{"compound": "Hf3SiO8", "space_group": "Immm, no. 71", "method": "SevenNet-l3i5 (machine-learned potential)", "ΔH_mix relative to HfO2 (P42/mnm) and SiO2 (P42/mnm) [meV/atom]": 94.59}